Computed values

Crystal; Symmetry; experiment; Method; Remark; Formation energy [eV atom⁻¹]
tetragonal FeMnRh₂; P4/mmm; -; DFT (r2SCAN); doubtful: it includes the strain energy of another functional's geometry; -0.27
double perovskite barium nickel tungstate; -; -; DFT-PBEsol; -; -2.41
tetragonal HfO₄V; P4̄m2; -; DFT-PBE; -; -2.76
rhombohedral AsPSiSn; R3m; -; r²SCAN+rVV10; doubtful: it includes the strain energy of another functional's geometry; 0.12
Ge5S3Te2; I4/mmm; -; PET-OMat-S (machine-learned potential); -; -0.10
trigonal FeMnTe₂; P3̄m1; -; DFT-PBEsol; -; -0.04
trigonal CdH₂PbSn; P3m1; -; DFT-PBEsol; -; 0.26
Ba5ScMn2O10; I4/mmm; -; PBE+U; -; -2.75
tetragonal AlAs₂Ga₃Sb₂; P4̄m2; -; DFT-PBEsol; -; -0.18
tetragonal GePb₂Sn; P4̄m2; -; DFT (r2SCAN); -; 0.19
monoclinic Ag₂Cu₃InSn₂; Pm; -; PET-MAD-S 1.6 (machine-learned potential); -; 0.10
rhombohedral Ni₂SiTeY₂; R3m; -; PET-OMat-S (machine-learned potential); -; -0.80
trigonal magnesium germanium nitride; P3m1; -; PET-MAD-S 1.6+D3(BJ) (machine-learned potential); -; -0.60
SnC; P-6m2; -; rev-vdW-DF2; -; 1.55
monoclinic Nb₂O₈TaTi; Pm; -; SevenNet-0 (machine-learned potential); -; -2.67
Ta6Ni16Ge7; Fm-3m; -; DFT-PBE; -; -0.37
TaGe; F-43m; -; DFT-PBEsol; -; 1.11
trigonal Ga₃Ni₂; P3̄m1; -; MACE-MPA-0 (machine-learned potential); -; -0.41
rhombohedral As₅Ga₃In₂; R3m; -; MACE-MPA-0 (machine-learned potential); -; -0.28
rhombohedral AlGaIn₂O₆; R3; -; DFT-PBE; doubtful: it includes the strain energy of another functional's geometry; -1.90
trigonal C₂GePb₃; P3m1; -; DFT (r2SCAN); -; 1.09
rhombohedral Cl₄PbSn; R3̄m; -; MACE-MPA-0 (machine-learned potential); -; -1.19
trigonal AsGaInN; P3m1; -; DFT (LDA); -; 0.09
K6Na3MnBi4; P63/mmc; -; DFT-PBE; -; -0.30
tetragonal CaCu₂S₄Sr; P4/mmm; -; DFT-PBEsol; doubtful: it includes the strain energy of another functional's geometry; -1.06
MgAgAs-type AuLuSn; -; -; DFT-PBEsol; -; -0.80
monoclinic GePdPtSi; Pm; -; DFT-PBEsol; -; -0.59
tetragonal GeN₈Si₅; I4̄; -; PET-OMat-S+D3(BJ) (machine-learned potential); -; -1.03
ZrTiSi2; Cmmm; -; DFT-PBEsol; doubtful: it includes the strain energy of another functional's geometry; -0.60
orthorhombic BiCuS₂; Amm2; BiCuS2 (Pnma): formation enthalpy = -138.2 kJ/mol (298 K, EMF); PET-OMAD-S (machine-learned potential); -; -0.17
tetragonal Mn₂SSe; P4mm; -; DFT (r2SCAN); doubtful: it includes the strain energy of another functional's geometry; -0.96
AlB2-type titanium diboride; -; formation enthalpy = -1.119 eV/atom (298 K); DFT-PBE; -; -1.06